{"compound": "reaction between adsorbed Al(N(CH3)2)2 and adsorbed NiCl2 yielding Al(N(CH3)2)2Cl and NiCl adsorbates on aluminum-terminated Ni2Al3(10-11)", "method": "rev-vdW-DF2", "Ni–Cl distance in the transition state, breaking bond [Å]": 2.38, "length of the forming Al-Cl bond in the transition state [Å]": 2.77, "ν‡ (magnitude of the imaginary frequency, fixed slab) [cm⁻¹]": 69, "q_Bader(ads) at the TS [e]": -3.51, "zero-point vibrational energy correction to the forward reaction barrier [eV]": 0.00}
{"compound": "dissociation of adsorbed NiCl2 into adsorbed NiCl and Cl on CH3-precovered Ni/Si-terminated NiSi(111) (5.2 CH3/nm²)", "system": "in-plane cell area 1.16 nm²", "method": "rev-vdW-DF2", "remark": "the barrier may be too high, as the path starts above the reactants' lowest state; the layer rearranges into a higher form than its reference, and a lower one may exist", "Ni–Cl distance in the transition state, breaking bond [Å]": 3.15, "ν‡ (magnitude of the imaginary frequency, fixed slab) [cm⁻¹]": 71, "q_Bader(ads) at the TS [e]": -1.30, "zero-point vibrational energy correction to the forward reaction barrier [eV]": -0.01}
{"compound": "surface reaction NiCl2(ads) + B(ads) → NiCl(ads) + BCl(ads) on Ni(111)", "method": "rev-vdW-DF2", "remark": "the saddle is only one stage's, and another may be higher; a lower path, on which other bonds change too, may exist; DFT didn't follow the whole path", "Ni–Cl distance in the transition state, breaking bond [Å]": 2.12, "length of the forming Cl-B bond in the transition state [Å]": 2.62, "ν‡ (magnitude of the imaginary frequency, fixed slab) [cm⁻¹]": 10, "q_Bader(ads) at the TS [e]": -0.30, "zero-point vibrational energy correction to the forward reaction barrier [eV]": -0.01}